Simulation summary

formula	space group	case	theory	remark	result
zinc-blende CdTe	F-43m	Zr on Cd's site, charge +2, atom: Te with 1 Zr at 2.78 Å and 3 Cd at 2.98 Å, 2.8 Å from the defect	r2SCAN ΔSCF	such values missed their lab check, which had only other elements	core-level Te 3d binding-energy shift (relative to the perfect crystal) 0.78 eV; initial-state part of the Te 3d shift (relative to the perfect crystal) 0.76 eV; final-state (screening) part of the Te 3d shift (relative to the perfect crystal) 0.02 eV
zinc-blende GaP	-	(Hᵢ + Te_{P}) complex, charge 0, atom: Te with 4 Ga at 2.61 to 3.03 Å, part of the defect	HSE06 ΔSCF on r2SCAN geometries	such values missed their lab check, which had only other elements; one k-point can split like atoms by about 0.3 eV	core-level Te 3d binding-energy shift (relative to Te on P's site at charge +1) -0.68 eV